Crystal, Case, Theory, Remark, Result
a parallel bilayer of GaSe-type AlS on GaS in AbbA CaaC stacking, "sites lettered from the bottom, anions in capitals, strained to a common lattice", optB86b-vdW, not checked against measurements, energy relative to AbbA BccB stacking -0.44 meV per unit cell; interlayer spacing between the facing atomic planes 3.151 Å; electrostatic potential step (vacuum above minus below) 29.3 mV; interlayer shear mode of rigid layers 18.5 cm-1; interlayer breathing mode of rigid layers 35.7 cm-1
a parallel bilayer of GaSe in AbbA AbbA stacking, "at +2% biaxial strain, sites lettered from the bottom, anions in capitals", LDA, not checked against measurements, energy relative to AbbA BccB stacking 66.30 meV per unit cell; interlayer spacing between the facing atomic planes 3.830 Å
parallel GaS bilayer at 50% of the interlayer displacement from AbbA BccB to AbbA CaaC stacking, "under +4% biaxial strain, stacking listed bottom to top, anions in uppercase", optB86b-vdW, not checked against measurements, energy relative to AbbA BccB stacking 17.42 meV per unit cell; interlayer spacing between the facing atomic planes 3.193 Å
a bilayer of GaSe-type Ga2SeTe (Se-Ga-Ga-Te from the bottom) in AbbA AbbA stacking, "sites lettered from the bottom, anions in capitals", optB86b-vdW, not checked against measurements; sensitive to the choice of valence shells, energy relative to AbbA BccB stacking 84.12 meV per unit cell; interlayer spacing between the facing atomic planes 4.014 Å
a bilayer of GaSe-type In2SeTe (Te-In-In-Se from the bottom) on GaSe-type In2SeTe (Se-In-In-Te from the bottom) with its upper layer shifted 1/6 of the cell's long diagonal from AbbA AbbA stacking, "sites lettered from the bottom, anions in capitals, AbbA BccB is at 1/3", r2SCAN+rVV10, not checked against measurements, energy relative to AbbA BccB stacking 55.73 meV per unit cell; interlayer spacing between the facing atomic planes 3.875 Å; electrostatic potential step (vacuum above minus below) -3.8 mV